First-principles data

Crystal, Case, Method, Remark, "EB(Ru 3d5/2) (EF = 0, calibrated to one experimental line) [eV]", Ru 3d5/2 CLS relative to the substrate component [eV], "Ru 3d5/2 CLS in the initial-state approximation, relative to the substrate peak [eV]", Final-state relaxation term in BE(Ru 3d5/2) − BE(substrate Ru 3d5/2) [eV]
"Ru(0001), with a quarter layer of O in hcp hollows (2×2)", "surface Ru atom (bonded to 9 Ru, and to Hf of the adsorbate; 1.2 Å below the adsorbate-free surface's top heavy atom) beside the adsorbed product of the step HfCl4 → HfCl3* + Cl*, coverage 0.99 per nm²", r2SCAN ΔSCF on r2SCAN+rVV10 geometries, "its lab check passed, but had no case like this; the product may have lower forms", 279.50, -0.50, -0.53, 0.03